Simulation summary

DFT (r2SCAN) gives orthorhombic Co4 Ir5 (Immm, #71) a formation energy of 0.07 eV atom⁻¹.
r2SCAN+rVV10 predicts that KYZn4P4 (P-3m1) has a formation energy of -0.73 eV atom⁻¹.
r2SCAN+rVV10 predicts that monoclinic Cd2 In2 Te5 (C2, #5) has a formation energy of -0.48 eV atom⁻¹.
DFT (r2SCAN) predicts that tetragonal Ge2 Ir2 Lu1 (P4/nmm, #129) has a formation energy of -0.76 eV atom⁻¹.
r2SCAN+rVV10 predicts that Nb2PdS4 (R-3m) has a formation energy of -1.05 eV atom⁻¹.
DFT (LDA) predicts that orthorhombic Be2 Ca2 Si3 Sr1 Zn1 (Cmcm, #63) has a formation energy of -0.40 eV atom⁻¹.
DFT (r2SCAN) gives orthorhombic Cu1 O3 Zn2 (Imm2, #44) a formation energy of -1.23 eV atom⁻¹.
DFT (r2SCAN) gives monoclinic dimolybdenum phosphide (Mo₂P) (P2₁/m, #11) a formation energy of -0.46 eV atom⁻¹.
r2SCAN+rVV10 predicts that cubic Ba1 I1 Li1 Mg3 Te4 (P2₁3, #198) has a formation energy of -1.25 eV atom⁻¹.
DFT (r2SCAN) predicts that orthorhombic Al4 In1 N5 (Cmc2₁, #36) has a formation energy of -1.31 eV atom⁻¹.
DFT (r2SCAN) predicts that orthorhombic N12 Ni11 Y1 Zr36 (Pmm2, #25) has a formation energy of -0.99 eV atom⁻¹.
r2SCANh gives monoclinic Ba1 Na2 S7 Si2 Sr6 (P2₁/m, #11) a formation energy of -1.92 eV atom⁻¹.
hybrid DFT (HSE06) predicts that monoclinic O7 Sr5 Tl4 (C2/m, #12) has a formation energy of -1.91 eV atom⁻¹.
DFT (r2SCAN) predicts that cubic magnesium cobalt sulfide (MgCo₂S₄) (Fd3̄m, #227) has a formation energy of -0.78 eV atom⁻¹.
DFT (r2SCAN) predicts that YNb2C3 (P-3m1) has a formation energy of -0.58 eV atom⁻¹.
r2SCAN+rVV10 predicts that orthorhombic Bi1 O3 Tl1 (Pca2₁, #29) has a formation energy of -1.05 eV atom⁻¹.
r2SCAN+rVV10 gives tetragonal magnesium tin nitride (MgSnN₂) (P4̄m2, #115) a formation energy of -0.54 eV atom⁻¹.
r2SCAN+rVV10 gives hexagonal Al3 C3 Pb2 Zr2 (P6₃/mmc, #194) (no spin) a formation energy of -0.34 eV atom⁻¹.
r2SCAN+rVV10 predicts that orthorhombic magnesium germanium nitride has a formation energy of -0.79 eV atom⁻¹.
r2SCAN+rVV10 predicts that Ba5W4O15 (P63/mmc) has a formation energy of -2.83 eV atom⁻¹.
PBE0 gives orthorhombic F1 Ni2 O11 Re3 Ru1 (Amm2, #38) a formation energy of -1.50 eV atom⁻¹.
DFT (PBEsol) gives Ti4Nb4Pt9 (I4mm) a formation energy of -0.78 eV atom⁻¹.
r2SCAN+rVV10 gives trigonal Cd1 Hf1 O8 Rb4 Y2 (P312, #149) a formation energy of -2.69 eV atom⁻¹.
DFT (r2SCAN) gives monoclinic Ba1 Cl1 F1 Ga2 Ge2 Mg3 O10 (P2₁, #4) a formation energy of -2.54 eV atom⁻¹.
r2SCAN+rVV10 predicts that orthorhombic Mo1 S3 Se3 W2 (Cmc2₁, #36) has a formation energy of -0.80 eV atom⁻¹.
r2SCAN+rVV10 predicts that monoclinic F7 Nb22 S36 (Cm, #8) has a formation energy of -1.52 eV atom⁻¹.
DFT (r2SCAN) gives cubic Ba3 Ir4 K1 O24 Sr4 Ta4 (P4̄3m, #215) a formation energy of -2.60 eV atom⁻¹.
DFT (r2SCAN) predicts that TiNb2B6 (R-3m) has a formation energy of -0.89 eV atom⁻¹.
DFT (r2SCAN) predicts that KU2S2F4 (I4/mmm) has a formation energy of -3.13 eV atom⁻¹.
In experiments on MoO3 (Pnma), the formation enthalpy is -180 kcal/mol. DFT (r2SCAN) gives cubic molybdic anhydride (MoO₃) (I23, #197) a formation energy of -2.07 eV atom⁻¹.
DFT (r2SCAN) gives tetragonal Ac2 Cu1 O4 (I4/mmm, #139) a formation energy of -2.81 eV atom⁻¹.
r2SCAN+rVV10 predicts that monoclinic Co2 Ru1 Sc8 (C2/m, #12) has a formation energy of -0.20 eV atom⁻¹.